Calculated properties

Q: What does ωB97X-D3(BJ) give for the formation of Ir(SiCl₃)(CO)₃ from IrCl(CO)₃ and SiCl₂ via gas-phase insertion?
A: The Ir–Cl interatomic distance for the bond that reacts in the first reactant is 2.33 Å, the Mayer bond index for the Ir-Cl bond that reacts in the first reactant is 0.75 and the Hirshfeld stockholder charge of the first reactant's iridium atom is 0.00 e.

Q: What does r2SCAN ΔSCF give for a Zn atom (neighbours O at 1.89, 1.92, 2.15 and 2.38 Å; nearest metal Zn at 3.03 Å; 1.73 Å from the defect) at an O vacancy (charge +2; the missing O was bonded to 1 In, 1 Ga and 1 Zn; nearest metals Zn at 1.7 Å, In at 2.1 Å, Ga at 2.9 Å, Zn at 3.2 Å and Zn at 3.5 Å) in amorphous phase of InGaZnO₄ (270 K/ps quench) (remark: not checked against measurements; a learned potential made the glass; includes a lasting rearrangement of the glass; without the cell's charged background, about 0.2 eV higher per unit of positive charge)?
A: The XPS chemical shift ΔE_b of the Zn 2p level relative to its mean in the defect-free film is 0.73 eV.